layered hexagonal (held flat) AlN with Ga on 12.5% of the cation sites and Gd on 12.5% of the cation sites, stress-free, one quasi-random Al36Ga6Gd6N48 cell by PBEsol (remark: not checked against measurements) -> unit-cell parameter a 3.401 Å, cell length c 4.355 Å
AlN, layered hexagonal, buckling suppressed by constraint, Y dopant on 33.3% of cation sites, in-plane lattice fixed to that of wurtzite (0001) at -1% biaxial strain, one Al32Y16N48 special quasirandom structure by r2SCAN+rVV10 (remark: not checked against measurements) -> unit-cell parameter a 3.312 Å, cell length c 5.037 Å
layered hexagonal (held flat) AlN with Be on 8.33% of the cation sites and Ge on 8.33% of the cation sites, stress-free, one quasi-random Al40Be4Ge4N48 cell by r2SCAN (remark: not checked against measurements) -> unit-cell parameter a 3.252 Å, cell length c 4.224 Å
Mg-Ge co-doped h-BN-like AlN (16.7% Mg, 16.7% Ge of cation sites), constrained to be planar, zero external stress, random alloy modelled by one Al32Mg8Ge8N48 SQS by PBEsol (remark: not checked against measurements) -> unit-cell parameter a 3.344 Å, cell length c 4.231 Å
layered hexagonal (held flat) Al0.75Sc0.25N with O on 6.25% of the anion sites and compensating vacancies on 2.08% of the cation sites, clamped to the wurtzite phase's (0001) plane at 0% biaxial strain, one quasi-random Al35Sc12N45O3 cell by PBEsol (remark: not checked against measurements) -> unit-cell parameter a 3.228 Å, cell length c 4.447 Å
Tb-substituted polar orthorhombic Hf0.5Zr0.5O2 with Tb on 6.25% of cation sites and 1.56% of the O sites vacant to compensate it, zero external stress, random alloy modelled by one Hf15Zr15Tb2O63 SQS by r2SCAN+rVV10 (remark: not checked against measurements) -> unit-cell parameter a 5.267 Å, lattice parameter b 5.057 Å, cell length c 5.093 Å
Mg/Sb co-substituted anatase TiO2 with 2 Mg and 4 Sb on the Ti sublattice per 12 f.u., minimum-energy configuration among those examined, no residual stress, sp. gr. P-1, anatase parent-cell axes (a ≤ b) by LDA (remark: not checked against measurements) -> cell parameter a 3.817 Å, b 3.827 Å, unit-cell dimension c 9.683 Å, cell volume per formula unit 35.37 Å³, maximum deviation of the cell angles from 90° 0.2 °
sphalerite-structure ZnO:(Li,Sc) with 4.17 at.% Li and 4.17 at.% Sc relative to all cations, zero external stress, random alloy modelled by one Zn44Li2Sc2O48 SQS by LDA (remark: not checked against measurements) -> unit-cell parameter a 4.495 Å
cubic rocksalt (B1) GaN with beryllium and titanium substituting 4.17% and 4.17% of the cations, respectively, zero external stress, random alloy modelled by one Ga44Be2Ti2N48 SQS by LDA (remark: not checked against measurements) -> unit-cell parameter a 4.182 Å
Li-Sc co-doped h-BN-like ZnO (16.7% Li, 16.7% Sc of cation sites), constrained to be planar, zero external stress, random alloy modelled by one Zn32Li8Sc8O48 SQS by r2SCAN+rVV10 (remark: not checked against measurements) -> unit-cell parameter a 3.453 Å, cell length c 4.391 Å
rock salt Al0.75Sc0.25N with Ca on 4.17% of the cation sites and Si on 4.17% of the cation sites, stress-free, one quasi-random Al32Sc12Si2Ca2N48 cell by PBEsol (remark: not checked against measurements) -> unit-cell parameter a 4.199 Å
a (100) superlattice of anatase TiO2 and HfO2, 3 and 1 cation planes in turn, stress-free, space group P21/m, the ideal anatase cell's axes by LDA (remark: not checked against measurements) -> cell parameter a 3.780 Å, b 3.794 Å, unit-cell dimension c 9.788 Å, cell volume per formula unit 35.09 Å³, maximum deviation of the cell angles from 90° 0.9 °